GaN(0001), with three F for every four top Ga atoms, reaction Ga* + F* + CH4(g) → Ga(CH3)* + HF(g) at a top Ga atom (originally bonded to 3 N and 3 F), 1.40 nm² cell by RPBE//r2SCAN+rVV10 (remark: not checked against measurements; the polar slab has an unscreened field) → ligand-uptake reaction energy 0.86 eV
wurtzite AlN doped with Zr (6.25% of cation sites), charge-compensated by cation vacancies (2.08% of cation sites), stress-free, one quasi-random Al44Zr3N48 cell by r2SCAN → static dielectric constant perpendicular to c at fixed strain 8.37, c-axis static dielectric constant, strain-clamped 11.71
Co on the Si site at the (110) twin boundary in MnP-type NiSi, most stable site, one solute atom per 0.68 nm² by r2SCAN → d_min(Co-Si) at the Co solute 2.33 Å, d_min(Co-Ni) at the Co solute 2.43 Å, Bader charge on the Co solute atom 0.09 e, Hirshfeld-projected local moment on the Co impurity atom 1.58 Bohr magnetons, cobalt solute atomic volume from Voronoi analysis 12.0 Å^3
amorphous In-Ga-Zn-O (In:Ga:Zn = 3:1:2), O atom (bonded to 2 In, 1 Ga and 1 Zn; to 1 In, 1 Ga and 1 Zn without the defect; 3.54 Å from the defect) at an O vacancy (charge +2; the missing O was bonded to 2 In and 1 Zn; nearest metals Zn at 2.0 Å, In at 2.3 Å, In at 2.6 Å, Ga at 3.2 Å and Zn at 3.3 Å) by HSE06 on r2SCAN geometries (remark: such values missed their lab check; a learned potential made the glass; the sign means little, as η is near 1) → ¹⁷O QCC (C_Q) 2.36 MHz
diffusion of the Si self-interstitial along the Σ5 (310)[001] symmetric tilt grain boundary in fluorite NiSi2 by PBEsol (remark: not checked against measurements; the defect's lowest form includes an antisite, and might come apart) → energy of the defect at the boundary minus that of the same defect in bulk NiSi2 -3.06 eV
the gas-phase dissociative electron attachment e⁻ + CHCl2I → CCl2I⁻ + H by ωB97M-V//ωB97X-D3(BJ) (remark: not checked against measurements) → thermochemical threshold at 0 K 1.77 eV
InAs (F-43m), Si on In's site at the intrinsic stacking fault on (111), charge +1, relative to its site in the bulk on the polar fault's lower-energy side by HSE06 on r2SCAN geometries (VASP) (remark: not checked against measurements; uncertain by about 0.005 eV from the potential step across the fault) → segregation energy in a hexagonally stacked layer 0.4 Å from the fault centre towards the cation face 0.023 eV, site energy E_site in hexagonal (ABA) stacking at a distance of 3.1 Å from the central plane of the fault in the anion-face direction 0.051 eV, site energy ΔE in a cubic stacking environment, 4.0 Å from the centre of the planar defect towards the cation-terminated face -0.008 eV
non-crystalline SiO2 carrying 4.1 Si-CH3 moieties per nm², etch step (*O)3Si(CH3) + HCl(g) → (*O)3SiCl + CH4(g) (HCl replacing CH3), at the Si that starts bonded to O at 1.62, O at 1.64, O at 1.67 and C at 1.85 Å, whose 1.85 Å bond breaks, 1.45 nm² cell by transition-state theory on rev-vdW-DF2//r2SCAN+rVV10 (remark: r2SCAN+rVV10 missed its lab check on barriers; may include the release of crowding strain; one patch of a glass that a learned potential made; one site of one small amorphous model) → log10 of the elementary-step rate per free surface site in s⁻¹ from the gas at p = 1 Torr and T = 25 °C -24.1, log10 of the elementary-step rate per free surface site in s⁻¹ from the gas at p = 1 Torr and T = 250 °C -12.7, log10 of the elementary-step rate per free surface site in s⁻¹ from the gas at p = 1 Torr and T = 600 °C -6.5, common logarithm of the rate coefficient in s⁻¹ for crossing the barrier from the adsorbed state at 25 °C -19.5, common logarithm of the rate coefficient in s⁻¹ for crossing the barrier from the adsorbed state at 250 °C -6.2, common logarithm of the rate coefficient in s⁻¹ for crossing the barrier from the adsorbed state at 600 °C 0.9
amorphous In-Ga-Zn-O (In:Ga:Zn = 5:1:6), O atom (of a hydroxyl; neighbours Ga at 2.05 Å (which has 5 O), Zn at 2.12 Å (5 O), In at 2.22 Å (5 O); H at 0.984 Å; 0.98 Å from the defect) at interstitial H (charge +1; as a hydroxyl; nearest metals Zn at 2.6 Å, Ga at 2.7 Å, Zn at 2.8 Å, Zn at 2.8 Å and In at 2.9 Å) by LAK on r2SCAN geometries (remark: such values missed their lab check; a learned potential made the glass) → ¹⁷O QCC (C_Q) -6.08 MHz, EFG tensor asymmetry 0.60
Mg atom dissolved interstitially in amorphous MgAl2O4, Fermi level at mid-gap by HSE06 on r2SCAN geometries (remark: not checked against measurements; a learned potential made the glass) → q of the most stable charge state 2 e
h-BN (monolayer, free-standing), defect: Cl_N by r2SCAN+rVV10 (remark: depends on the cell's size; not checked against measurements) → formation energy when neutral (from Cl2 gas and N2 gas) 4.60 eV
Si(nPr)Cl3 adsorbed on Ru(0001), with a quarter layer of O in hcp hollows (2×2), coverage 0.99 per nm², reacted: split into SiC3H7Cl (on O and Ru) and 2 × Cl (on Ru), 2 Si-Cl bonds opened by rev-vdW-DF2 (remark: not checked against measurements; other products may be lower) → adsorption energy with surface reaction, referenced to the gas-phase molecule (exothermic negative) -2.56 eV